Calculated properties

[DFT-r2SCAN] O-site Cl dopant in amorphous InGaZnO (In/Ga/Zn = 2/3/1), local environment of the original O: Ga–O 1.88 and 2.02 Å, Zn–O 2.12 Å, In–O 2.22 Å (remark: a learned potential made the glass; not checked against measurements; one site in one model; includes a lasting rearrangement of the glass): reaction energy E_r for occupying the vacant O site from ½Cl₂ (charge state going from 0 to +1, electron chemical potential at the CBM, negative if downhill) = -2.31 eV, reaction energy E_r for occupying the vacant O site from ½Cl₂ (charge state going from +2 to +1, electron chemical potential at the CBM, negative if downhill) = -1.47 eV
[DFT-r2SCAN] nitrogen incorporated in place of oxygen in an amorphous Ga-Zn-O network (Ga-to-Zn ratio of 1 to 2), at an O site with original bond lengths of 1.86 and 1.88 Å (Ga–O) and 1.96 Å (Zn–O) (remark: a learned potential made the glass; not checked against measurements, and a related check on crystals missed; one site in one model): reaction energy E_r for occupying the vacant O site from ½N₂ (charge state going from 0 to -1, electron chemical potential at the CBM, negative if downhill) = -0.72 eV, reaction energy E_r for occupying the vacant O site from ½N₂ (charge state going from +2 to -1, electron chemical potential at the CBM, negative if downhill) = -1.21 eV